| formula | system | method | remark | oxygen-17 quadrupolar coupling C_Q [MHz] | asymmetry ηQ of the quadrupole coupling tensor |
|---|---|---|---|---|---|
| amorphous In-Ga-Zn oxide (In:Ga:Zn = 4:2:3) | O atom (bonded to 1 In and 2 Ga; 2.65 Å from the defect) at interstitial H (charge -1; as H on metal; nearest metals In at 1.8 Å, Ga at 2.3 Å, Ga at 2.7 Å, Zn at 2.8 Å and Zn at 3.0 Å) | r²SCAN | such values missed their lab check; a learned potential made the glass; usually not the lowest form at this charge | 6.54 | 0.20 |